DFT results

Calculations on an H atom (neighbours Zn at 1.71 Å (which has 3 O), Zn at 1.86 Å (3 O); nearest O at 2.61 and 2.64 Å) at an O vacancy holding two H (charge 0; as two H on metals; the missing O was bonded to 1 In and 3 Zn; nearest metals Zn at 1.9 Å, In at 2.0 Å, Zn at 2.1 Å, Zn at 2.9 Å and Zn at 3.1 Å) in amorphous InGaZnO4 of low density (4.75 g/cm³) with LAK on r2SCAN geometries (remark: such values missed their lab check, which had only other elements; a learned potential made the glass) yield a ²H quadrupolar coupling constant (C_Q) of 0.031 MHz and an asymmetry ηQ of the quadrupole coupling tensor of 0.85.